First-principles data

At the transition-state theory on r2SCAN+rVV10 level, the reaction Ru(PhEt)(Et-chd) → Ru(Et-chd)* + PhEt* (Ru(PhEt)(Et-chd) = (1-ethyl-1,4-cyclohexadiene)(ethylbenzene)ruthenium) at a full inhibitor layer of acetylacetone (enol) (bound by Hacac → C5H7O2* + ½ H2; 2.7 per nm²), less one molecule per cell, on bare Cu(111) (1.48 nm² cell, gas at 10 Pa) (remark: not checked against measurements; a by-product's leaving isn't counted; from a constrained structure, not a true saddle; the inhibitors move aside, over an unknown barrier; the product can fall back, so it assumes a further step that takes 1 s; with estimated vibrations) shows a common logarithm of the net per-site reaction rate in s⁻¹ at 150 °C, competition from other reactions ignored of -2.1, a common logarithm of the net per-site reaction rate in s⁻¹ at 250 °C, competition from other reactions ignored of -4.1 and a common logarithm of the net per-site reaction rate in s⁻¹ at 350 °C, competition from other reactions ignored of -5.4.
According to transition-state theory on optB88-vdW//r2SCAN+rVV10, the reaction [C6H6N]* + Ru(EtCp)2 → EtCp* + [C6H6N]Ru(EtCp) (Ru(EtCp)2 = bis(ethylcyclopentadienyl)ruthenium) at a full inhibitor layer of aniline (bound by aniline → C6H6N* + ½ H2; 3.5 per nm²), less one molecule per cell, on 0.50 ML O/W(110) in the (2×1) phase (3-fold hollow sites) (1.70 nm² surface unit cell, gas-phase pressure of 10 Pa) (remark: not checked against measurements; a lower path may exist; an inhibitor lifts off the surface, over an unknown barrier; from a constrained structure, not a true saddle; the final products' energy is unknown; with estimated vibrations) has a common logarithm of the net per-site reaction rate in s⁻¹ at 150 °C, competition from other reactions ignored of -28.6, a common logarithm of the net per-site reaction rate in s⁻¹ at 250 °C, competition from other reactions ignored of -22.4 and a common logarithm of the net per-site reaction rate in s⁻¹ at 350 °C, competition from other reactions ignored of -18.9.
According to HSE06-D3(BJ)//r2SCAN+rVV10, bis(cyclopentadienyl)nickel adsorbed on a full inhibitor layer of (dimethylamino)trimethylsilane (bound by SiMe3(NMe2) + H* → SiC3H9* + C2H7N; 0.7 per nm²) on methylated a-SiO2 representing SiOCH, with surface densities of 2.8 nm⁻² for Si-CH3 and 1.4 nm⁻² for OH (cell footprint 1.45 nm²) (remark: not checked against measurements; one patch of a glass that a learned potential made; the slab may have a lower form) has an adsorption energy of the intact molecule, negative when bound of -0.66 eV.
At the transition-state theory on r2SCAN+rVV10 level, the reaction HfCl4 → HfCl3* + Cl* at a full inhibitor layer of HCOOH (bound by HCOOH + OH* → CHO2* + H2O; 6.7 per nm²) on amorphous HfO2 with 6.7×10¹⁴ OH/cm² (1.19 nm² surface unit cell, gas-phase pressure of 10 Pa) (remark: not checked against measurements; from a constrained structure, not a true saddle; one patch of a glass that a learned potential made; other bonds change too; with estimated vibrations) shows a log10 of the first-order rate constant for reaction of the adsorbed species, in s⁻¹, at 250 °C of -4.5.
At the rev-vdW-DF2//r2SCAN+rVV10 level, MoO2Cl2 adsorbed on a full inhibitor layer of 2,2,6,6-tetramethyl-3,5-heptanedione (enol) (bound by Hthd → C11H19O2* + ½ H2; 1.7 per nm²) on pristine TiN(100) (cell footprint 1.78 nm²) (remark: not checked against measurements; it binds more strongly between the inhibitors; its electronic state is in doubt; the adsorbed precursor is ionized, so this holds only at about one per cell) shows an adsorption energy of the intact molecule, negative when bound of -1.03 eV.
At the transition-state theory on optB88-vdW//r2SCAN+rVV10 level, MoCl5 adsorbed on a full inhibitor layer of aniline (bound by aniline → C6H6N* + ½ H2; 3.3 per nm²) on bare Ru(10-10) (0.92 nm² cell) (remark: not checked against measurements; each molecule is taken to wait as the bound ion; its electronic state is in doubt; r2SCAN+rVV10's magnetism here may be an artefact; the adsorbed precursor is ionized, so this holds only at about one per cell; with estimated vibrations) shows a kB T² d ln k_des/dT for molecular desorption at 400 °C of 1.70 eV, a log10[k_des,mol (s⁻¹)] at 250 °C of 0.4, a log10[k_des,mol (s⁻¹)] at 400 °C of 4.1 and a log10[k_des,mol (s⁻¹)] at 550 °C of 6.4.
At the transition-state theory on rev-vdW-DF2//r2SCAN+rVV10 level, the reaction [C2H3O2]* + Hf(NMe2)4 → NMe2* + [C2H3O2]Hf(NMe2)3* (Hf(NMe2)4 = tetrakis(dimethylamido)hafnium) at a full inhibitor layer of acetic acid (bound by AcOH → C2H3O2* + ½ H2; 7.2 per nm²), less one molecule per cell, on clean (111) surface of platinum (1.67 nm² surface unit cell, gas-phase pressure of 10 Pa) (remark: not checked against measurements; from a constrained structure, not a true saddle; the final products' energy is unknown; with estimated vibrations) shows a common logarithm of the net per-site reaction rate in s⁻¹ at 150 °C, competition from other reactions ignored of -37.2, a common logarithm of the net per-site reaction rate in s⁻¹ at 250 °C, competition from other reactions ignored of -31.3 and a common logarithm of the net per-site reaction rate in s⁻¹ at 350 °C, competition from other reactions ignored of -27.2.
According to HSE06-D3(BJ)//r2SCAN+rVV10, the reaction Ru(C5H5)(CO)2* + H2 → RuH(CO)2* + CpH on amorphous TiO2 with 4.1 OH per nm², carrying the product of O-H* + RuCpEt(CO)2 → O-Ru(C5H5)(CO)2* + C2H6 (1.46 nm² cell) (remark: not checked against measurements; its electronic state is in doubt; one patch of a glass that a learned potential made) has an activation energy Ea referenced to the adsorbed state of 2.41 eV, a saddle-point energy relative to the isolated reactants of 2.29 eV, an overall reaction energy, separated reactants to separated products of 2.53 eV and a by-product desorption energy of 1.97 eV.
According to transition-state theory on r2SCAN+rVV10, the reaction [C7H15F3NSi]* + MoCl5 → Cl* + [C7H15F3NSi]MoCl4* at a full inhibitor layer of (dimethylamino)dimethyl(3,3,3-trifluoropropyl)silane (bound by SiMe2(C2H4CF3)(NMe2) → SiC7H15NF3* + ½ H2; 2.0 per nm²) on clean (110) surface of molybdenum (1.54 nm² surface unit cell, gas-phase pressure of 10 Pa) (remark: not checked against measurements; from a constrained structure, not a true saddle; the top may be a constrained point on the way into the layer; with estimated vibrations) has a log10 of the rate constant of the reverse reaction in s⁻¹ at 400 °C of -11.0 and a lg of the reactive collision probability at the surface at 400 °C of 0.0.
According to transition-state theory on optB88-vdW//r2SCAN+rVV10, the reaction O-H* + Hf(NMe2)4 → O-Hf(NMe2)3* + HNMe2 (Hf(NMe2)4 = tetrakis(dimethylamido)hafnium) at a full inhibitor layer of pyridine (bound by pyridine → pyridine*; 1.9 per nm²) on amorphous-like RuO2 layer on Ru(0001) with 3.8 surface OH per nm² (modelling Ru's native oxide) (1.57 nm² surface unit cell, gas-phase pressure of 10 Pa) (remark: not checked against measurements; its electronic state is in doubt; one patch of a glass that a learned potential made; the reference layer relaxed to a lower form; with estimated vibrations) has an Arrhenius activation energy for reaction from the adsorbed state (250 °C) of 0.08 eV, a log10 of the first-order rate constant for reaction of the adsorbed species, in s⁻¹, at 250 °C of 12.3, a log10 of the rate constant of the reverse reaction in s⁻¹ at 250 °C of 5.3 and a lg of the reactive collision probability at the surface at 250 °C of 0.0.
At the transition-state theory on optB88-vdW//r2SCAN+rVV10 level, the reaction Si(NCO)4 → SiC4N4O4* (in which the surface's Si-N bond parts) on a-Si3N4 slab terminated by NH2 (4.3 nm⁻²) and NH (4.3 nm⁻²) (1.16 nm² surface unit cell, gas-phase pressure of 10 Pa) (remark: r2SCAN+rVV10 missed its lab check on sticking probabilities; its edge-sharing tetrahedra may be unusually reactive; one patch of a glass that a learned potential made; the adsorbed and transition states count from slightly different forms of the surface; the product can fall back, so it assumes a further step that takes 1 s; the reference surface relaxed to a lower form; the slab has a lower form; the surface rearranged as it relaxed; with estimated vibrations) shows a common logarithm of the net per-site reaction rate in s⁻¹ at 150 °C, competition from other reactions ignored of -1.6, a common logarithm of the net per-site reaction rate in s⁻¹ at 250 °C, competition from other reactions ignored of -2.1, a common logarithm of the net per-site reaction rate in s⁻¹ at 350 °C, competition from other reactions ignored of -2.6 and a common logarithm of the net per-site reaction rate in s⁻¹ at 450 °C, competition from other reactions ignored of -4.2.
At the optB88-vdW//r2SCAN+rVV10 level, the reaction O-H* + Ru(EtCp)(dmpd) → O-Ru(dmpd)* + EtCpH (Ru(EtCp)(dmpd) = (2,4-dimethylpentadienyl)(ethylcyclopentadienyl)ruthenium) on amorphous MoO3 slab with a surface OH density of 4.1 per nm², modeling the native oxide on molybdenum (cell footprint 1.46 nm²) (remark: r2SCAN+rVV10 missed its lab check on barriers; a spin crossing wasn't calculated; an approximate top, which may be no true saddle; its electronic state is in doubt; one patch of a glass that a learned potential made; the path was followed in a higher electronic state) shows a saddle-point energy relative to the isolated reactants of -0.40 eV.
At the r2SCAN+rVV10 level, a full inhibitor layer of trimethoxy(propyl)silane (bound by Si(nPr)(OMe)3 + H* → SiC5H13O2* + CH4O) on wurtzite CoO(0001) with 5.7 bridging OH per nm² (a model of cobalt's native oxide) (1.40 nm² cell, 2.8 molecules per nm²) shows a fraction of the surface shadowed by the molecules' van der Waals spheres of 0.98, a maximum pinhole diameter of 0.7 Å and an average adsorbate height above the surface (to the top atom of each molecule) of 5.7 Å.
At the optB88-vdW//r2SCAN+rVV10 level, tetrakis(dimethylamido)hafnium adsorbed on a full inhibitor layer of (dimethylamino)trimethylsilane (bound by SiMe3(NMe2) + H* → SiC3H9* + C2H7N; 3.3 per nm²), less one molecule per cell, on Si0.5Ge0.5(100) with OH on each dimer's Si and H on its Ge, on alternate sides of the row (cell footprint 1.22 nm²) (remark: not checked against measurements; one random arrangement of the alloy) shows an adsorption energy of the intact molecule, negative when bound of -1.06 eV.
According to rev-vdW-DF2//r2SCAN+rVV10, the reaction HfCl4 → HfCl3* + Cl* at a full inhibitor layer of aniline (bound by aniline → C6H6N* + ½ H2; 3.9 per nm²), less one molecule per cell, on bare cubic TaN(100), distorted (1.54 nm² cell) (remark: not checked against measurements; its electronic state is in doubt; the ideal slab's distortion is peculiar to this cell) has a saddle-point energy relative to the isolated reactants of -1.72 eV, an activation energy Ea referenced to the adsorbed state of 0.85 eV and a ΔE_rxn (separated reactants → adsorbed products) of -2.60 eV.
According to rev-vdW-DF2//r2SCAN+rVV10, (dimethylamino)trimethylsilane adsorbed on bare β-Mo2N(001) (cell footprint 1.44 nm²) (remark: not checked against measurements; its electronic state is in doubt; r2SCAN+rVV10's magnetism here may be an artefact; the slab has a lower form) has an adsorption energy of the intact molecule, negative when bound of -1.35 eV.
According to transition-state theory on HSE06-D3(BJ)//r2SCAN+rVV10, the reaction O-H* + SiMe3(NMe2) → O-SiMe3* + HNMe2 (SiMe3(NMe2) = (dimethylamino)trimethylsilane) on amorphous Al2O3 with 7.2 OH per nm² (1.11 nm² cell, gas at 10 Pa) (remark: not checked against measurements; one patch of a glass that a learned potential made; the slab has a lower form) has an Arrhenius-form activation energy for release of the gaseous product from the surface at 250 °C of 0.74 eV and a log10 k_des (k_des in s⁻¹) for the gaseous product at 250 °C of 10.1.
According to ωB97M-V//r2SCAN+rVV10, the reaction Ru(acac)(CO)2* + H2 → RuH(CO)2* + Hacac on amorphous WO3 with 4.1 OH per nm² (a model of tungsten's native oxide), carrying the product of O-H* + Ru(acac)2(CO)2 → O-Ru(acac)(CO)2* + Hacac (cell footprint 1.46 nm²) (remark: not checked against measurements; a lower path may exist; one patch of a glass that a learned potential made; the precursor's own reaction is doubtful) has an activation energy Ea referenced to the adsorbed state of 1.42 eV and a saddle-point energy relative to the isolated reactants of 1.31 eV.
According to r2SCAN+rVV10, the reaction MoCl5 → MoCl4* + Cl* at a full inhibitor layer of (dimethylamino)trimethylsilane (bound by SiMe3(NMe2) + H* → SiC3H9* + C2H7N; 2.8 per nm²) on hydroxylated wz-ZnO(0001) slab with a bridging OH surface density of 5.6 nm⁻² (cell footprint 1.44 nm²) (remark: not checked against measurements; the polar slab has an unscreened field; the top may be a constrained point on the way into the layer) has a saddle-point energy relative to the isolated reactants of 0.04 eV and a change in transition-state energy due to the inhibitor (inhibited − uninhibited, most favorable site on each) of 4.32 eV.